Calculated properties

At the rev-vdW-DF2 level, the band of the bend of OH bonded to Si (mixed with the Si-O stretch of OH bonded to Si; motion of the slab's own bonds; the higher in wavenumber of 2 such; one mode per cell) at the reacting site before the step O-HfCl3* + Me2NNH2 → O-HfCl2(NHNMe2)* + HCl (earlier: HfCl4 binds at O-H and loses Cl as HCl) on α-cristobalite SiO2(101) with a single-silanol density of 4.9 nm⁻² (cell area 1.6 nm²) (remark: such values missed their lab check in r2SCAN+rVV10) shows a harmonic frequency of 958 cm-1.
At the GGA-PBEsol level, the band of the C-C stretch of CH3 bonded to C (2 modes per cell) at the reacting site before the step ZnEt* → Zn* + Et* (earlier: ZnEt2 dissociates at its bond to Et) on clean (0001) surface of ruthenium (cell area 1.0 nm²) (remark: such values missed their lab check in r2SCAN+rVV10) shows an intensity-weighted band center in the harmonic approximation of 999 cm-1.
At the PBEsol at r2SCAN's lattice level, Sc on Si's site next to interstitial O in 4H-SiC (space group P63mc) (4H polytype, charge +1, C1 but nearly Cs symmetry, local vibrational mode: the highest of 2, mainly a stretch of C-O) (remark: the ground state's spin is unsure) shows a harmonic vibrational frequency of 1182 cm-1.
At the rev-vdW-DF2 level, the band of the torsion of OH bonded to Sn (one mode per cell) at the reacting site after the step O-SnMe3* + H2O → O-SnMe2(OH)* + CH4 (earlier: SnMe4 binds at O-H and loses Me as CH4) on amorphous InGaZnO4 with 6.9 OH per nm² (1.2 nm² cell) (remark: such values missed their lab check in r2SCAN+rVV10; one small patch, and a learned potential made the glass; the product may have lower forms; less sure, as it couples to atoms that were held) shows a harmonic frequency of 695 cm-1.
According to rev-vdW-DF2, the band of the bend of CH bonded to two C (the 6th highest in wavenumber of 6 such; 2 modes per cell) at the reacting site after the step RuCp2 → Ru(C5H5)* + C5H5* on clean (111) surface of aluminum (cell area 1.1 nm²) (remark: such values missed their lab check in r2SCAN+rVV10; the product may have lower forms) has an intensity-weighted band center in the harmonic approximation of 736 cm-1.
According to RPBE at r2SCAN's lattice, the Si_In–C_P center in InP (charge 0, C3v symmetry, local vibrational mode: the highest of 6 found about its light atoms, shared by the defect's Si and C) (remark: further local modes may be missing) has an ω_harm (64-site cell, 1 k-point) of 663 cm-1.
At the r2SCAN meta-GGA level, the P_Ge–B_Ge center in zinc-blende Si0.5Ge0.5 (space group F-43m) (an ordered alloy, charge 0, Cs symmetry, local vibrational mode: the 9th highest of 10, in a phonon gap) (remark: its lab check passed, but had no case like this) shows a harmonic vibrational frequency of 289 cm-1 and a harmonic wavenumber ν̃ after ¹¹B → ¹⁰B isotope substitution of the defect boron atom of 291 cm-1.
At the rev-vdW-DF2 level, the band of the Si-Br stretch of Br bonded to Si (mixed with the motion of the slab's own bonds; one mode per cell) at the reacting site before the step Br* + H* → HBr(g) (at the two atoms of one dimer (Si-Br and Si-H)) on otherwise clean Si(001)-2×1 (2.4 nm² cell) shows a harmonic frequency of 415 cm-1.
At the r2SCAN+rVV10 level, the band of the rock of CH3 bonded to C (mixed with the twist of CH2 bonded to C and three Mo; the lower in wavenumber of 2 such; one mode per cell) at the reacting site before the step Et* → CH2=CH2* + H* (earlier: Et is adsorbed alone) on clean (110) surface of molybdenum (cell area 1.1 nm²) (remark: such values missed their lab check in r2SCAN+rVV10) shows a harmonic frequency of 947 cm-1 and a harmonic band position after H → D exchange of 700 cm-1.
At the r2SCAN+rVV10 level, the band of the rock of CH3 bonded to N (the 2nd highest in wavenumber of 3 such; one mode per cell) at the reacting site before the step NMe2* + H* → HNMe2 (earlier: HNMe2 dissociates at a bond to H) on clean (111) surface of iridium (cell area 1.0 nm²) (remark: such values missed their lab check in r2SCAN+rVV10) shows a harmonic frequency of 1127 cm-1 and a harmonic band position after H → D exchange of 925 cm-1.
According to rev-vdW-DF2, the band of the scissor of NH2 bonded to Si (4 modes per cell) at the reacting site after the step N-H* + SiMe3(NMe2) → N-SiMe3* + HNMe2 on a-Si3N4 surface (4.3 NH2 nm⁻², 4.3 NH nm⁻²) (cell area 1.2 nm²) (remark: such values missed their lab check in r2SCAN+rVV10; one small patch, and a learned potential made the glass; the product may have lower forms) has an intensity-weighted band center in the harmonic approximation of 1509 cm-1.
At the rev-vdW-DF2 level, the band of the antisymmetric C-H stretch of CH3 bonded to Si (4 modes per cell) at the reacting site after the step SiMe3(NMe2) → SiMe3* + NMe2* on bare MgO(100) surface (cell area 1.4 nm²) (remark: such values missed their lab check in r2SCAN+rVV10; the product may have lower forms) shows an intensity-weighted band center in the harmonic approximation of 3011 cm-1.
At the HSE06 at r2SCAN's lattice level, the N_O–C_O center in ferroelectric orthorhombic HfO2 (charge +3, at a 3-fold site of O, C1 symmetry, local vibrational mode: the 2nd highest of 2) (remark: its lab check passed, but had no case like this; the structure may be metastable in r2SCAN) shows a harmonic vibrational frequency of 910 cm-1.
At the r2SCAN meta-GGA level, interstitial C in zinc-blende GaAs (space group F-43m) (charge +1, C2v symmetry, local vibrational mode: the 2nd highest of 2) shows a harmonic vibrational frequency of 746 cm-1, an ω_harm (64-site cell, 1 k-point) of 761 cm-1 and a harmonic frequency with ¹³C substituted for ¹²C at the defect C atom of 720 cm-1.
According to GGA-PBEsol, the band of the skeletal bend at N bonded to two C and two W (mixed with the antisymmetric W-N stretch of N bonded to two C and two W; the 2nd highest in wavenumber of 3 such; one mode per cell) at the reacting site after the step SiMe3(NMe2) → SiMe3* + NMe2* on clean (110) surface of tungsten (cell area 1.1 nm²) (remark: such values missed their lab check in r2SCAN+rVV10; the product may have lower forms) has a harmonic frequency of 380 cm-1.
According to r2SCAN+rVV10, the band of the bend of OH bonded to two Al and Ti (the 2nd highest in wavenumber of 4 such; one mode per cell) at the reacting site after the step O-SiMe3* + TiCl4 → O-TiCl3* + SiMe3Cl (earlier: SiMe3(NMe2) binds at O-H and loses NMe2 as HNMe2) on hydroxylated α-Al2O3(0001), with 15.3 bridging OH per nm² (1.4 nm² cell) (remark: such values missed their lab check in r2SCAN+rVV10; the product may have lower forms) has a harmonic frequency of 1097 cm-1 and a harmonic band position after H → D exchange of 818 cm-1.
According to r2SCAN meta-GGA, the Si_Al–O_N center in AlN (charge 0, Cs symmetry, local vibrational mode: the highest of 2, mostly of atoms other than the defect's O and Si, in a phonon gap) (remark: its lab check passed, but had no case like this) has a harmonic vibrational frequency of 600 cm-1 and a harmonic frequency with the defect's ²⁸Si replaced by ³⁰Si of 598 cm-1.
According to GGA-PBEsol, the band of the rock of CH3 bonded to N (the highest in wavenumber of 3 such; one mode per cell) at the reacting site after the step SiMe3(NMe2) → SiMe3* + NMe2* on clean (111) surface of copper (cell area 0.9 nm²) (remark: such values missed their lab check in r2SCAN+rVV10; the product may have lower forms) has a harmonic frequency of 1163 cm-1.
At the r2SCAN meta-GGA level, the P_N–B_Ga center in GaN (charge 0, Cs symmetry, local vibrational mode: the 4th highest of 7, mostly of atoms other than the defect's B, in a phonon gap) (remark: its lab check passed, but had no case like this) shows a harmonic vibrational frequency of 469 cm-1 and a harmonic wavenumber ν̃ after ¹¹B → ¹⁰B isotope substitution of the defect boron atom of 471 cm-1.
At the RPBE at r2SCAN's lattice level, the H_i–La_Hf center in ordered Hf0.5Zr0.5O2 (space group Pc) (polar orthorhombic phase, Hf and Zr in alternate (001) planes, charge -2, C1 symmetry, local vibrational mode: the 2nd highest of 3) shows a harmonic vibrational frequency of 1119 cm-1.
According to HSE06 at r2SCAN's lattice, the Na_Cd–Cl_Te center in CdTe (charge 0, C3v symmetry, local vibrational mode: the highest of 2, shared by the defect's Cl and Na) (remark: the cell may be too small) has an ω_harm (64-site cell, 1 k-point) of 196 cm-1.
According to HSE06 at r2SCAN's lattice, C_La in A-type La2O3 (charge +1, at a 4-fold site of O, 4-fold site of O and a 4-fold site of O, C1 symmetry, local vibrational mode: the 3rd highest of 6, mostly of atoms other than the defect's C) (remark: its lab check passed, but had no case like this; the structure may be metastable in r2SCAN) has a harmonic vibrational frequency of 1065 cm-1.
At the r2SCAN meta-GGA level, Li on Ga's site next to Si on Ga's site in β-Ga2O3 (space group C2/m) (charge 0, at a 4-fold site of Ga, C1 symmetry, local vibrational mode: the highest of 3, mainly a stretch of O-Si) (remark: its lab check passed, but had no case like this) shows a harmonic vibrational frequency of 985 cm-1, a harmonic frequency with the defect's ²⁸Si replaced by ³⁰Si of 973 cm-1 and a harmonic frequency ω with an O atom 1.60 Å away from the defect's Si labeled as ¹⁸O instead of ¹⁶O of 953 cm-1.
At the r2SCAN meta-GGA level, the Ti_In–N_O center in bixbyite In2O3 (charge 0, C1 symmetry, local vibrational mode: the 3rd highest of 3, mostly of atoms other than the defect's N, in a phonon gap) (remark: its lab check passed, but had no case like this; the structure may be metastable in r2SCAN; may lie within the host's longitudinal optical band) shows a harmonic vibrational frequency of 267 cm-1.